DFT results

crystal & case & theory & remark & ¹¹⁵In quadrupolar coupling constant C_Q [MHz] & quadrupolar asymmetry parameter η$_{Q}$ \\
\hline
amorphous InGaZnO$_{4}$ with a low mass density of 4.75 g cm⁻³ & In atom (bonded to 5 O; 2.49 Å from the defect) at an O vacancy holding two H (charge +2; as one H on metal and a hydroxyl; the missing O was bonded to 2 In, 1 Ga and 1 Zn; nearest metals Ga at 1.9 Å, In at 2.2 Å, In at 2.6 Å, Zn at 2.6 Å and Zn at 3.5 Å) & DFT (r2SCAN) & such values missed their lab check, which had only other elements; a learned potential made the glass & 184 & 0.84 \\